DFT results

Compound  Space group  Case  Theory  Net magnetic moment [μB/atom]
Mn2 P12 V1  C2/c  -  PBE  0.07
corundum V2O3  R-3c  +2.4% uniaxial strain along [0001]  HSE06  0.80
Ni4 Si1 V3  Pm  -  PBE  0.25
Co1 Mn1 Pd1 Pt1  Pmm2  at the lattice parameters of MnCoPdNi  PBEsol  1.47
Ga4 Ni4 Sr3  I-43m  -  PBE  0.00
FeCoB2  Amm2  -  PBE  0.20
Fe2 O1 Se1  R-3m  -  PBE+U  1.85
K2 Na4 Ni2 O5  P4_2/mnm  -  r²SCAN  0.00
Ca1 O6 Ti3  P4/mmm  -  PBEsol  0.19
Na4Ni2O5  Fddd  -  PBE+U  0.00
Mn2SeTe  P-6m2  -3.6% uniaxial strain along [0001], other dimensions held  AM05  0.00
Co7 Pd6 Pt1  P4/mmm  -  PBEsol  1.11
PtNi5  Cmmm  -  BLYP  0.60
Cr1 F6 K3  Fm-3m  -  AM05  0.30
Mo1 O6 V3  R3  +2.4% uniaxial strain parallel to [0001]  AM05  0.31
MnFe6Co  I4/mmm  -  r2SCAN+rVV10  2.61